DFT results

Compound; Symmetry; Case; Functional; Ionization potential (IP) [eV]
YCrGeO5 (121) surface; Pbam, no. 55; -; r2SCAN+U; 5.52
Tl3Mn2F7 (001) surface; I4/mmm, no. 139; -; r²SCAN; 4.18
RbGeIO6 (0001) surface; P312, no. 149; -; r²SCAN; 5.14
infinite-layer barium cuprate (112) surface; -; -; r²SCAN; 3.83
Al2O3; Pbcn; (100) surface; r²SCAN; 6.34
PbSe; Pm-3m; (221) surface; r2SCAN+rVV10; 4.76
Ba3CrO6 (110) surface; Cmc21, no. 36; no spin; r2SCAN+U; 3.83
Hf3WN6 (110) surface; Cmc21, no. 36; -; r²SCAN; 5.57
CdIn4P4Se (120) surface; I-4, no. 82; -; r2SCAN+rVV10; 5.35
SrMg2As2 (10-11) surface; P-3m1, no. 164; -; r²SCAN; 3.94
CaMo5O8 (011) surface; P21/c, no. 14; -; r²SCAN; 3.75
Bi6NbO12; R-3; (14-50) surface; r²SCAN; 4.87
ScAsTe (101) surface; Pnma, no. 62; -; r²SCAN; 4.41
Ca3Se2S (010) surface; Cc, no. 9; -; r2SCAN+rVV10; 5.23
Zn3MnS4 (102) surface; I-42m, no. 121; -; r2SCAN+U; 6.21
Sr2Zn2As3 (111) surface; C2/m, no. 12; -; r²SCAN; 3.36
ordered BaHf0.5Ti0.5O3 (100) surface; Fm-3m, no. 225; -; r²SCAN; 4.02
LiMgAlMo3O12 (100) surface; P-1, no. 2; -; r²SCAN; 7.62
Al2MoO6; P42/mnm; (110) surface; r²SCAN; 7.49
monoclinic scandium oxyfluoride (100) surface; -; -; r²SCAN; 7.67
Ga4SnSb2Se; I-42m; (102) surface; r2SCAN+rVV10; 4.83
SrCaSi (100) surface; Pnma, no. 62; -; r²SCAN; 2.23
Al2SiS (110) surface; I-42d, no. 122; -; r²SCAN; 5.31
ordered CdTe0.25S0.75 (11-20) surface; R3m, no. 160; -; r2SCAN+rVV10; 5.69
LiCuO (110) surface; I4/mmm, no. 139; -; r²SCAN; 3.86
beryllium diphosphide (BeP2); C2/c, no. 15; (11-1) slab; r2SCAN+rVV10; 5.18
Sr2RuTaO6 (010) surface; P21/c, no. 14; -; r²SCAN; 4.43
LaCuTeS (11-1) surface; P21/c, no. 14; -; r²SCAN; 4.74
barium magnesium fluoride (BaMgF4); Cmc21, no. 36; (010) slab; r2SCAN+rVV10; 8.65
Y2MoO6; C2/c; (42-1) surface; r²SCAN; 6.52
Y2O2(O2); C2/m, no. 12; (11-1) slab; r²SCAN; 5.34
Mg3MnO4 (021) surface; Cmmm, no. 65; -; r2SCAN+U; 3.77